r2SCAN+SOC gives the (110) surface of SrSb2 (P21/m) (6.4 Å film) an electron affinity χ of 3.97 eV.
mBEEF gives the (11-20) surface of Sn4GeTe5 (R-3m) (8.8 Å film) an electron affinity χ of 4.16 eV.
DFT (r2SCAN) gives the (100) surface of CeSiO4 (I41/amd) (10.5 Å film) an electron affinity χ of 5.75 eV.
DFT (PBEsol) predicts that the (100) tetragonal Pb3Sn2SeTe4 surface (I4/mmm) (4.5 Å film) has an electron affinity χ of 3.66 eV.
rev-vdW-DF2 predicts that the (100) tetragonal Cs2RuO2Cl4 surface (I4/mmm) (14.5 Å film) has an electron affinity χ of 5.03 eV.
r2SCAN+D3(BJ)-ATM gives the (11-20) surface of Ca2LaBiO6 (R-3) (12.0 Å film) an electron affinity χ of 3.65 eV.
HISS+SOC predicts that a 2D form of monoclinic Hf2SSe3 (P2/m) (2 layers) has an electron affinity χ of 4.94 eV.
vdW-DF3-opt1 predicts that a sheet of WMoS3Se (Pmn21) (3 layers) (remark: doubtful) has an electron affinity χ of 5.01 eV.
DFT (LDA) predicts that the (010) monoclinic MgCdSSe surface (Cm) (8.3 Å film) has an electron affinity χ of 4.13 eV.
vdW-DF-cx gives the (100) orthorhombic MgZnSe2 surface (Pmn2_1) (6.1 Å film) an electron affinity χ of 3.30 eV.
DFT (r2SCAN) predicts that the (10-11) trigonal Hf2CN4 surface (P-3m1) (14.2 Å film) has an electron affinity χ of 2.76 eV.
DFT (r2SCAN) predicts that the (100) tetragonal AgCuIn2Te4 surface (I-42m) (6.3 Å film) has an electron affinity χ of 4.41 eV.